According to r²SCAN, CePdSn [P6̄2m, hexagonal] has a plasma frequency of 1.83 eV, a root-mean-square Fermi velocity of 3.18 ×10⁵ m/s, an electrical resistivity times electron MFP of 48.8 ×10⁻¹⁶ Ω m², a lowest plasma frequency ωp of 1.55 eV, a largest intraband plasma frequency of 2.29 eV and a product of resistivity and electron mean free path along the most favourable axis of 29.9 ×10⁻¹⁶ Ω m².
At the r²SCAN level, Y₂RhSnSi [C2/m, monoclinic] shows a plasma frequency of 2.31 eV, a root-mean-square Fermi velocity of 2.88 ×10⁵ m/s, an electrical resistivity times electron MFP of 29.5 ×10⁻¹⁶ Ω m², a lowest plasma frequency ωp of 1.74 eV, a largest intraband plasma frequency of 2.55 eV and a product of resistivity and electron mean free path along the most favourable axis of 24.1 ×10⁻¹⁶ Ω m².
According to r²SCAN, HoCo₆Ge₆ [P6/mmm, hexagonal] has a plasma frequency of 2.19 eV, a root-mean-square Fermi velocity of 3.34 ×10⁵ m/s, an electrical resistivity times electron MFP of 36.4 ×10⁻¹⁶ Ω m², a lowest plasma frequency ωp of 1.71 eV, a largest intraband plasma frequency of 2.93 eV and a product of resistivity and electron mean free path along the most favourable axis of 21.5 ×10⁻¹⁶ Ω m².
According to r²SCAN, Pt₂AgZn [R3̄m, rhombohedral] has a plasma frequency of 7.28 eV, a root-mean-square Fermi velocity of 8.43 ×10⁵ m/s, an electrical resistivity times electron MFP of 8.41 ×10⁻¹⁶ Ω m², a lowest plasma frequency ωp of 6.94 eV, a largest intraband plasma frequency of 7.45 eV and a product of resistivity and electron mean free path along the most favourable axis of 7.37 ×10⁻¹⁶ Ω m².